compound  symmetry  system  theory  remark  result
C adsorbed on Si-terminated IrSi(011)  -  axes b < a < c, 1.3 C atoms/nm², most stable site  rev-vdW-DF2  -  largest displacement of a host atom 0.25 Å; strain energy of the host lattice 0.46 eV
zinc blende Si$_{0.5}$Ge$_{0.5}$  -  technetium at the silicon position, alloy with ordered site occupancy, spin-only moment 2 μ_B at charge state +1, 1 μ_B at charge state 0  HSE06  such barriers missed their lab check, and real ones can be far lower  classical capture barrier from the configuration-coordinate curves (electron capture at charge +1) 2.46 eV; classical capture barrier from the configuration-coordinate curves (hole capture at charge 0) 0.01 eV; Marcus capture barrier (hole capture at charge 0) 0.01 eV
polar orthorhombic (Pca21) Hf0.5Zr0.5O2 with N on 6.25% of the anion sites and compensating vacancies on 3.12% of the O sites  -  stress-free, one quasi-random Hf16Zr16O58N4 cell, uniform polarization reversal with the polar and spacer layers swapping roles  r2SCAN+rVV10  not checked against measurements  switching barrier 46.9 meV per formula unit; energy of the reversed state relative to the start, with the dopants left in place 40.2 meV per formula unit; spontaneous polarization (half the charge switched along c) 45.4 μC/cm²
an extra Cd atom in fluorosilicate glass (SiOF) with 7% F  -  charge 0, mean over cells' lowest sites  r2SCAN  not checked against measurements; the glass is a bond-switching model  solution energy (against bulk Cd) 1.01 eV; solution energy (against a free Cd atom) -0.06 eV
hydroxylated α-Al$_{2}$O$_{3}$(0001) termination with 15.3 μ-OH/nm²  -  F atom (in F4P; bonded to P; F-P 1.55 Å; one of 2 alike) of reacted PF5 (split into F4HOP (with OH from the slab, with no bond to the surface) and F (on Al)), adsorption density 0.73 nm⁻²  r2SCAN on r2SCAN+rVV10 geometries  other products may be lower  Bader charge of F (ground state) -0.79 e; Bader charge of F (with the core hole, counting its charge) 0.01 e; adsorbate's gain of Bader electrons with the core hole (which overstates the charge transfer) 0.14
2H-WSe$_{2}$  -  iron interstitial  r2SCAN+rVV10 with HSE06 band edges  a lower state may be missing  zero phonon line (hole capture at charge 0) 1.04 eV
rhombohedral VI$_{3}$  R-3  -  rev-vdW-DF2  open d shells are described poorly without a U; only collinear orders in a small cell were searched  net magnetic moment per formula unit 2 μB; largest atomic moment 2.07 μB
OH-covered Cu$_{2}$O(100) (5.6 bridging OH per nm²), a model for native Cu oxide  -  reaction O-H* + Ru(chd)(CO)3 → O-Ru(CO)3(chd·H)* (Ru(chd)(CO)3 = tricarbonyl(1,3-cyclohexadiene)ruthenium), cell footprint 1.43 nm²  r2SCAN+rVV10  -  H-C distance at the transition state (a bond that the reaction forms) 1.23 Å; Ru-O distance at the transition state (a bond that the reaction forms) 2.79 Å; O-H distance at the transition state (a bond that the reaction breaks) 1.48 Å; lower bound on the transition state's imaginary frequency 422 cm-1
tetragonal (P42/nmc) HfO2 with Ca on 3.12% of the cation sites and compensating vacancies on 1.56% of the O sites  -  clamped to the polar phase's (111) plane at -3% biaxial strain, in its own lowest orientation, one quasi-random Hf31CaO63 cell  r2SCAN+rVV10  this method missed its lab check; the tetragonal cell is distorted, and is tetragonal only on average  mean static permittivity (at fixed strain) 22.9; static permittivity normal to the film (at fixed strain, with its fourfold axis at about 55° to the film's normal) 23.3; lowest principal static permittivity (at fixed strain) 16.2; middle principal static permittivity (at fixed strain) 25.2; highest principal static permittivity (at fixed strain) 27.2
Ir-for-Zr substitution in amorphous Ru$_{50}$Zr$_{50}$  -  averaged over the different sites  PBEsol on r2SCAN geometries  the same calculation in r2SCAN missed its lab check; a learned potential made the glass; only 1 site gave a value; sites were chosen for an easy hop of the host's atom  activation energy of the vacancy hop relative to Zr's own (barrier difference less binding) 0.20 eV
gas-phase dissociative ionization e⁻ + ScHEt2 → ScEt2 + H⁺ + 2 e⁻  -  -  CCSD(T)//ωB97X-D3(BJ)  not checked against measurements  thermochemical threshold energy at 0 K 16.95 eV
neutral Sr atom interacting with a neutral Sn atom in vacuum  -  lowest unrestricted SCF solution located  scalar-relativistic r2SCAN  -  expectation value of S² (1.3 Å apart) 0.00; expectation value of S² (1.4 Å apart) 0.00; expectation value of S² (1.5 Å apart) 0.00; expectation value of S² (1.6 Å apart) 0.00; expectation value of S² (1.8 Å apart) 0.00; expectation value of S² (2 Å apart) 0.00